Compound  Space group  Case  Method  Remark  Defect formation enthalpy ΔHf [eV]
trigonal Ba3Rh2BiO9  P-3m1, no. 164  neutral oxygen vacancy (VO) (next to 1 Rh), 30-atom supercell, elemental reference states  DFT (r2SCAN)  -  2.1
hexagonal Ca6NiAs2  P-62m, no. 189  neutral arsenic vacancy (VAs), 27-atom supercell, elemental reference states  optB88-vdW  doubtful: it includes the strain energy of another functional's geometry  3.5
rhombohedral ZrTiAs2  R3m, no. 160  neutral titanium vacancy (VTi), 28-atom supercell, elemental reference states  DFT (r2SCAN)  -  2.5
monoclinic Sr2InAs2  Cc, no. 9  neutral indium vacancy (VIn), 30-atom supercell, elemental reference states  r2SCAN+SOC  doubtful: it includes the strain energy of another functional's geometry  -0.4
tetragonal Pd5Au2Al  I4/mmm, no. 139  neutral palladium vacancy (VPd) (next to 4 Al and 8 Pd), 32-atom supercell, elemental reference states  PET-OMat-S (machine-learned potential)  -  0.9
Cu6ZnAl  P-6m2  neutral C interstitial, 24-atom cell, from the pure elements  DFT (r2SCAN)  -  2.7
Nb2SSeTe2  P3m1  neutral Se-on-Te antisite (site 1 of 2), 24-atom cell, from the pure elements  r2SCAN+D3(BJ)  doubtful: the cells may differ in a second way, such as a distortion that only some of them made, so their differences needn't come from the stated change  -0.9
monoclinic Sr3Ag8In3  C2/m, no. 12  neutral strontium vacancy (VSr) (17-fold site), 28-atom supercell, elemental reference states  DFT-PBEsol  -  3.0
rhombohedral La8SbP3Te4  R-3m, no. 166  neutral tellurium vacancy (VTe) (site 2 of 2), 32-atom supercell, elemental reference states  DFT (LDA)  doubtful: it includes the strain energy of another functional's geometry  4.3
trigonal Li14P2N6O3  P-3, no. 147  neutral nitrogen vacancy (VN), 25-atom supercell, elemental reference states  DFT (r2SCAN)  -  4.7
cubic ZrZn3  Pm-3m, no. 221  neutral zinc-on-zirconium antisite (ZnZr), 32-atom host supercell, Zr-rich regime  DFT (LDA)  doubtful: it includes the strain energy of another functional's geometry  2.5
CuS2  R-3m  neutral Cu-on-S antisite, 24-atom cell, Cu-rich  DFT (r2SCAN)  -  0.7
rhombohedral SrCaNI  R3m, no. 160  neutral strontium-on-calcium antisite (SrCa), 28-atom supercell, elemental reference states  DFT (r2SCAN)  -  0.2
stillwellite-type strontium borophosphate  -  neutral hydrogen interstitial (H_i), 24-atom supercell, elemental reference states  optB88-vdW  doubtful: it includes the strain energy of another functional's geometry  2.9
Ta6W5Ru  Immm  neutral W vacancy (site 1 of 3), 24-atom cell, from the pure elements  PET-OMat-S (machine-learned potential)  -  2.7
SOD-zinc monoxide  -  neutral oxygen vacancy (VO), 24-atom host supercell, Zn-rich regime  DFT-PBEsol  -  1.0